Hf$_{0.5}$Zr$_{0.5}$O$_{2}$:Ga (Pca2₁, 6.25% cation-site substitution, 1.56% of O sites vacant for charge balance) (clamped to the polar phase's (001) plane at -1% biaxial strain, in its own lowest orientation, one quasi-random Hf15Zr15Ga2O63 cell) was studied in HSE06 on r²SCAN+rVV10 geometries (remark: not checked against measurements), where its ΔE$_{HOMO}$ relative to the polar Pca2_1 film, aligned at the anions equals 0.00 eV and its CBM relative to the polar Pca21 film's CBM, anion-aligned equals 0.00 eV. antipolar o-HfO$_{2}$ (Pbca) with Ti substituted at 6.25% of the cation sites (clamped to the polar phase's (111) plane at -1% biaxial strain, in its own lowest orientation, one quasi-random Hf30Ti2O64 cell) was studied in HSE06 on r²SCAN+rVV10 geometries (remark: not checked against measurements), where its ΔE$_{HOMO}$ relative to the polar Pca2_1 film, aligned at the anions equals -0.12 eV and its CBM relative to the polar Pca21 film's CBM, anion-aligned equals -0.08 eV. Within HSE06 on r²SCAN+rVV10 geometries, non-polar orthorhombic (Pbcn) HfO2 with Si on 6.25% of the cation sites (clamped to the polar phase's (001) plane at -2% biaxial strain, in its own lowest orientation, one quasi-random Hf30Si2O64 cell) (remark: not checked against measurements) is found to have a ΔE$_{HOMO}$ relative to the polar Pca2_1 film, aligned at the anions of -0.32 eV and a CBM relative to the polar Pca21 film's CBM, anion-aligned of -0.06 eV. Within HSE06 on r²SCAN+rVV10 geometries, Ce-alloyed polar Pca2₁ HfO$_{2}$ with Ce on 6.25% of cation sites (clamped to the polar phase's (001) plane at -1% biaxial strain, in its own lowest orientation, one quasi-random Hf30Ce2O64 cell) (remark: not checked against measurements) is found to have a ΔE$_{HOMO}$ relative to the polar Pca2_1 film, aligned at the anions of 0.00 eV and a CBM relative to the polar Pca21 film's CBM, anion-aligned of 0.00 eV. antipolar orthorhombic (Pbca) HfO2 with Mg on 3.12% of the cation sites and compensating vacancies on 1.56% of the O sites (clamped to the polar phase's (111) plane at +2% biaxial strain, in its own lowest orientation, one quasi-random Hf31MgO63 cell) was studied in HSE06 on r²SCAN+rVV10 geometries (remark: not checked against measurements), where its ΔE$_{HOMO}$ relative to the polar Pca2_1 film, aligned at the anions equals -0.06 eV and its CBM relative to the polar Pca21 film's CBM, anion-aligned equals 0.02 eV. Within HSE06 on r²SCAN+rVV10 geometries, antipolar o-HfO$_{2}$ (Pbca) (clamped to the polar phase's (001) plane at 0% biaxial strain, in its own lowest orientation) (remark: not checked against measurements) is found to have a ΔE$_{HOMO}$ relative to the polar Pca2_1 film, aligned at the anions of -0.13 eV and a CBM relative to the polar Pca21 film's CBM, anion-aligned of -0.19 eV. Within HSE06 on r²SCAN+rVV10 geometries, antipolar orthorhombic Pbca Hf$_{0.5}$Zr$_{0.5}$O$_{2}$ with an yttrium cation fraction of 6.25% and a compensating oxygen-vacancy concentration of 1.56% of O sites (clamped to the polar phase's (001) plane at -3% biaxial strain, in its own lowest orientation, one quasi-random Hf15Zr15Y2O63 cell) (remark: not checked against measurements) is found to have a ΔE$_{HOMO}$ relative to the polar Pca2_1 film, aligned at the anions of -0.20 eV and a CBM relative to the polar Pca21 film's CBM, anion-aligned of -0.06 eV. Within HSE06 on r²SCAN+rVV10 geometries, monoclinic HfO$_{2}$, space group P21/c, doped with barium (3.12% of cation sites) and containing 1.56% compensating oxygen vacancies (clamped to the polar phase's (111) plane at -2% biaxial strain, in its own lowest orientation, one quasi-random Hf31BaO63 cell) (remark: not checked against measurements; the monoclinic phase is strongly distorted) is found to have a ΔE$_{HOMO}$ relative to the polar Pca2_1 film, aligned at the anions of -0.01 eV and a CBM relative to the polar Pca21 film's CBM, anion-aligned of 0.28 eV. t-phase Hf$_{0.5}$Zr$_{0.5}$O$_{2}$ (P42/nmc) with 6.25% Gd (cation-site basis) and 1.56% compensating O vacancies (O-site basis) (clamped to the polar phase's (111) plane at 0% biaxial strain, in its own lowest orientation, one quasi-random Hf15Zr15Gd2O63 cell) was studied in HSE06 on r²SCAN+rVV10 geometries (remark: not checked against measurements; the tetragonal cell is distorted, and is tetragonal only on average; 4f levels left out), where its ΔE$_{HOMO}$ relative to the polar Pca2_1 film, aligned at the anions equals 0.04 eV and its CBM relative to the polar Pca21 film's CBM, anion-aligned equals 0.69 eV. Within HSE06 on r²SCAN+rVV10 geometries, antipolar orthorhombic (Pbca) Hf0.5Zr0.5O2 with Mg on 3.12% of the cation sites and compensating vacancies on 1.56% of the O sites (clamped to the polar phase's (111) plane at +3% biaxial strain, in its own lowest orientation, one quasi-random Zr16Hf15MgO63 cell) (remark: not checked against measurements) is found to have a ΔE$_{HOMO}$ relative to the polar Pca2_1 film, aligned at the anions of -0.04 eV and a CBM relative to the polar Pca21 film's CBM, anion-aligned of 0.03 eV. ZrO$_{2}$:Ca (Pca2₁, 3.12% cation-site substitution, 1.56% of O sites vacant for charge balance) (clamped to the polar phase's (001) plane at +1% biaxial strain, in its own lowest orientation, one quasi-random Zr31CaO63 cell) was studied in HSE06 on r²SCAN+rVV10 geometries (remark: not checked against measurements), where its ΔE$_{HOMO}$ relative to the polar Pca2_1 film, aligned at the anions equals -0.01 eV and its CBM relative to the polar Pca21 film's CBM, anion-aligned equals 0.03 eV. Within HSE06 on r²SCAN+rVV10 geometries, Hf$_{0.5}$Zr$_{0.5}$O$_{2}$ in the polar orthorhombic Pca2_1 phase (clamped to the polar phase's (001) plane at -2% biaxial strain, in its own lowest orientation, one quasi-random Hf16Zr16O64 cell) (remark: not checked against measurements) is found to have a ΔE$_{HOMO}$ relative to the polar Pca2_1 film, aligned at the anions of -0.04 eV and a CBM relative to the polar Pca21 film's CBM, anion-aligned of -0.11 eV. monoclinic (P21/c) HfO2 with Ca on 3.12% of the cation sites and compensating vacancies on 1.56% of the O sites (clamped to the polar phase's (111) plane at +1% biaxial strain, in its own lowest orientation, one quasi-random Hf31CaO63 cell) was studied in HSE06 on r²SCAN+rVV10 geometries (remark: not checked against measurements), where its ΔE$_{HOMO}$ relative to the polar Pca2_1 film, aligned at the anions equals -0.11 eV and its CBM relative to the polar Pca21 film's CBM, anion-aligned equals -0.07 eV. ZrO$_{2}$ (monoclinic, P21/c) (clamped to the polar phase's (001) plane at -2% biaxial strain, in its own lowest orientation) was studied in HSE06 on r²SCAN+rVV10 geometries (remark: not checked against measurements), where its ΔE$_{HOMO}$ relative to the polar Pca2_1 film, aligned at the anions equals -0.12 eV and its CBM relative to the polar Pca21 film's CBM, anion-aligned equals -0.27 eV. tetragonal (P42/nmc) ZrO2 with Gd on 6.25% of the cation sites and compensating vacancies on 1.56% of the O sites (clamped to the polar phase's (111) plane at +2% biaxial strain, in its own lowest orientation, one quasi-random Zr30Gd2O63 cell) was studied in HSE06 on r²SCAN+rVV10 geometries (remark: not checked against measurements; the tetragonal cell is distorted, and is tetragonal only on average; 4f levels left out), where its ΔE$_{HOMO}$ relative to the polar Pca2_1 film, aligned at the anions equals -0.07 eV and its CBM relative to the polar Pca21 film's CBM, anion-aligned equals 0.40 eV. Within HSE06 on r²SCAN+rVV10 geometries, antipolar orthorhombic Pbca Hf$_{0.5}$Zr$_{0.5}$O$_{2}$ with a calcium cation fraction of 3.12% and a compensating oxygen-vacancy concentration of 1.56% of O sites (clamped to the polar phase's (111) plane at 0% biaxial strain, in its own lowest orientation, one quasi-random Zr16Hf15CaO63 cell) (remark: not checked against measurements) is found to have a ΔE$_{HOMO}$ relative to the polar Pca2_1 film, aligned at the anions of -0.11 eV and a CBM relative to the polar Pca21 film's CBM, anion-aligned of 0.20 eV.